Simulation summary

At the rev-vdW-DF2//r2SCAN+rVV10 level, the etch step (*O)2Si(OH)2 + HF(g) → (*O)2SiF(OH) + H2O(g) (HF replacing OH, with a neighbouring group of the surface as the proton's relay) on amorphous SiO2 surface with an OH density of 4.1 nm⁻² (Si site, starting Si-O bonds (Å): 1.60, 1.63, 1.64, 1.64, cell 1.45 nm²) (remark: r2SCAN+rVV10 missed its lab check on barriers; one patch of a glass that a learned potential made; one site of one small amorphous model; the surface is metastable, as it has a lower form) shows an activation barrier (from the adsorbed state) of 0.87 eV, a transition-state energy (relative to the separated reactants) of 0.13 eV and a reverse barrier (from the adsorbed products) of 0.33 eV.
According to HSE06-D3(BJ)//r2SCAN+rVV10, the reaction Si-H* + Ru(EtCp)2 → Si-Ru(EtCp)* + EtCpH (Ru(EtCp)2 = bis(ethylcyclopentadienyl)ruthenium) at a full inhibitor layer of (dimethylamino)trimethylsilane (bound by SiMe3(NMe2) + H* → SiC3H9* + C2H7N; 3.4 per nm²) on Si(100)-(2×1), with one OH and one H on each dimer, and every OH on the same side of the row (1.18 nm² cell) (remark: not checked against measurements; crowded by its periodic images; from a constrained structure, not a true saddle) has an activation barrier (from the adsorbed state) of 7.76 eV.
According to RPBE//r2SCAN+rVV10, the reaction SiH2Cl2(g) → SiH2Cl* + Cl* (dissociative adsorption) at the two atoms of one dimer (bare Ge and bare Ge) on otherwise H-terminated Si(001)-(2×1) (2.36 nm² supercell) (remark: r2SCAN+rVV10 missed its lab check on barriers) has an activation barrier (from the adsorbed state) of 0.44 eV, a transition-state energy (relative to the separated reactants) of 0.52 eV, a reverse barrier of 1.38 eV and an overall barrier (largest rise from any state to a later one) of 0.52 eV.
At the r2SCAN+rVV10 level, the reaction Hf-N-H* + BCl3 → Hf-N-BCl2* + HCl (next cycle's ligand exchange; following N-H* + HfCl4 → N-HfCl3* + HCl and then N-HfCl3* + NH3 → N-HfCl2(NH2)* + HCl and then N-HfCl2(NH2)* + NH3 → N-HfCl(NH2)2* + HCl and then N-HfCl(NH2)2* + NH3 → N-Hf(NH2)3* + HCl; the grafted Hf is bonded to one N and two NH2 of the surface) on β-Si3N4(0001) terminated with 6.0 NH2 and 6.0 NH groups per nm² (1.50 nm² supercell) (remark: this method missed its lab check on barriers) shows an activation barrier (from an intermediate) of 0.84 eV, a transition-state energy (relative to the separated reactants) of -1.79 eV, a reverse barrier (from an intermediate) of 1.22 eV and an overall barrier (largest rise from any state to a later one, desorption included) of 1.33 eV.